Q: What does r²SCAN give for Ge at the Be position (Ge_{Be}) in alpha-BeO (defect charge of +2)?
A: The Ge displacement from the ideal lattice site is 0.03 Å.

Q: What does HISS + transition-state theory with a kT/h prefactor give for regular network Zn-O bond near the interface of a-InGa3Zn2O8 with an a-Al2O3 overlayer (1.6 Å into the amorphous InGa3Zn2O8 from interface 1, total charge 0, reaction: Zn-O + H2 → Zn-H + H-O) (remark: one path at one site in one model; not checked against measurements)?
A: The log10 k_f (k_f in s⁻¹, ZPE-corrected) at 125 °C is 7.4, the log10 k_f (k_f in s⁻¹, ZPE-corrected) at 400 °C is 9.9, the base-10 logarithm of the reverse rate constant (s⁻¹) including zero-point energy at 125 °C is 10.0 and the base-10 logarithm of the reverse rate constant (s⁻¹) including zero-point energy at 400 °C is 11.4.

Task: estimate the r²SCAN result for an O atom (neighbours Ga at 1.80 Å (which has 3 O), Zn at 1.98 Å (4 O), In at 2.13 Å (6 O); 2.23 Å from the defect) at an O vacancy (charge +1; the missing O was bonded to 2 In and 1 Ga; nearest metals Ga at 1.7 Å, In at 2.2 Å, In at 2.4 Å, Ga at 3.2 Å and Zn at 3.4 Å) in amorphous In-Ga-Zn oxide (In:Ga:Zn = 3:1:2) (remark: a learned potential made the glass; it may ionize in a larger cell; this form is never the stable one in HSE06).
Answer: spin-up minus spin-down s-electron count in the atomic PAW sphere 0.004 electrons and on-site p spin magnetisation within the PAW radius 0.053 electrons

Q: What does ωB97M-V/SMD//B3LYP-D4 with no outer waters give for the ligand substitution [In(H2O)6]³⁺ + H2P2O7²⁻ → [In(H2P2O7)(H2O)5]⁺ + H2O in water (ligand, in any protonation state: pyrophosphate) (remark: this method missed its lab check; the method's mean absolute error on like measurements is 8.1 log units)?
A: The common logarithm of the equilibrium binding constant at 25 °C is 17.3 and the Δ_rG° at 25 °C is -98.8 kJ mol⁻¹.

Q: What does ωB97M-V//r2SCAN+rVV10 give for the reaction PH3(g) + H* → PH2* + H2(g) (exchange with a surface group; the two bonds swap partners) at a surface Si atom on hydrogen-covered silicon (111) surface (lateral cell area of 1.15 nm²) (remark: not checked against measurements)?
A: The adsorption energy before reaction, E(adsorbed) − E(separated) is -0.16 eV, the reaction energy ΔE, separated reactants → separated products is -0.25 eV, the reaction energy excluding product desorption (separated reactants to adsorbed products) is -0.30 eV and the E_des (product) is 0.05 eV.

Q: What does ωB97X-D3(BJ) give for the gas-phase complex formed between RuOF4 and CH3OH prior to the addition step that gives Ru(CH3O)(OH)F4 (multiplicity: singlet)?
A: The ΔS(298 K, 1 bar) relative to separated reactants is -153.8 J/(mol K) and the Hirshfeld fragment charge (first reactant) is -0.24 e.

Q: What does ωB97X-D3(BJ) give for gaseous Ir(NH2)2 (name: diamidoiridium)?
A: The stockholder (Hirshfeld) charge on Ir is 0.11 e, the net Hirshfeld charge per NH₂ group is -0.06 e, the Hirshfeld spin on Ir is 1.01 and the sum of Hirshfeld atomic spin populations within each NH2 ligand is 0.00.

Q: What does one-shot HSE06 on r2SCAN+rVV10 orbitals and geometries give for a freestanding ZrO2 membrane with (110) faces and 7 cation layers, derived from the cubic Fm-3m polymorph (adsorbate-free, no symmetry breaking allowed) (remark: not checked against measurements; keeps its phase only while its symmetry is held; the k-mesh can miss a band edge)?
A: The mean IE of the two faces is 5.87 eV, the E_ea averaged over the two sides is 1.31 eV and the calculated band gap (counting any surface states) is 4.57 eV.

Q: What does HSE06 on r2SCAN geometries give for an In atom (neighbours O at 2.02, 2.05, 2.08, 2.32 and 2.33 Å; nearest metal Ga at 3.13 Å; 5.38 Å from the defect) at an O vacancy (charge +1; the missing O was bonded to 1 Ga and 2 Zn; nearest metals Zn at 1.8 Å, Zn at 2.6 Å, Ga at 3.5 Å, Zn at 3.6 Å and Zn at 3.6 Å) in InGaZnO4 (amorphous) (remark: not checked against measurements; a learned potential made the glass; it may ionize in a larger cell; this method's Ga and In couplings were 30 to 70% too small in two measured radicals; the isotropic part lacks core polarization; this form is never the stable one in HSE06)?
A: The ¹¹⁵In Fermi contact hyperfine coupling is 37.7 MHz, the A_min(¹¹⁵In) (hyperfine principal value of smallest magnitude) is 37.1 MHz, the intermediate-magnitude principal value of the ¹¹⁵In hyperfine tensor is 37.2 MHz and the principal ¹¹⁵In hyperfine coupling constant of greatest magnitude is 38.7 MHz.

Task: estimate the vdW-DF2 result for aniline adsorbed on bare Cu(100) (coverage 0.99 per nm², intact) (remark: the same calculation in r2SCAN+rVV10 missed its lab check).
Answer: adsorption energy, defined as E(adsorbate/surface) − E(surface) − E(free adsorbate) -0.74 eV

Q: What does rev-vdW-DF2 on r2SCAN+rVV10 geometries give for one Br atom on defective freestanding ML h-BN (single V_N) (the relaxed defect's two sides differ, and one is called the upper) (remark: barely checked against measurements)?
A: The E_b (most stable site, vs. free atom, positive when bound) is 3.97 eV, the energy relative to ½ Br2 (at its deepest site) is -2.73 eV and the energy relative to an adatom on the pristine sheet (at its deepest site) is -3.38 eV.

Q: What does harmonic transition-state theory on optB88-vdW//rev-vdW-DF2 give for the elementary step *Si2H6 → *SiH3SiH2 + *H on Si-terminated C54-TiSi2(111) in the presence of 4.4 preadsorbed CH3CH(CH3)O per nm² (lateral cell area: 1.36 nm²) (remark: the same calculation in rev-vdW-DF2 missed its lab check on clean surfaces' barriers; the surface itself rearranges; the layer rearranges into a lower form than its reference; an adsorbed state may be short-lived; the layer has a lower arrangement that the search missed; counts from the reactant's rearranged layer; the top may be too high, as its layer is in a higher form than the reactant's; the search may have missed a lower arrangement of the layer; the barrier may be far too high, as the top wasn't joined to the reactant; no saddle, as the path falls straight to the products; further bonds break past the saddle)?
A: The log10 of the forward rate coefficient in s⁻¹ at 200 °C is -4.0, the log10 of the forward rate coefficient in s⁻¹ at 300 °C is -1.8 and the log10 of the forward rate coefficient in s⁻¹ at 400 °C is -0.2.